Simulation summary

When the initial uptake of RuO4 after the inhibitor bis(dimethylamino)dimethylsilane (100 Pa; a full layer wherever it stays) on clean TiN(100) vs. amorphous Si₃N₄ (4.3 NH₂/nm², 4.3 NH/nm²) (10 Pa precursor partial pressure) is calculated with transition-state theory on rev-vdW-DF2//r2SCAN+rVV10 (no better than guessing on published processes) (remark: this method missed its lab check on sticking probabilities; first steps on ideal surfaces, not a film's selectivity; one patch of a glass that a learned potential made; the slab has a lower form; this approach missed its lab check on selectivity; uptake on TiN(100) may be too high), the decimal log of the ratio of uptake rates on TiN(100) and on Si₃N₄ at 150 °C is 9.5 and the decimal log of the ratio of uptake rates on TiN(100) and on Si₃N₄ at 250 °C is 9.0.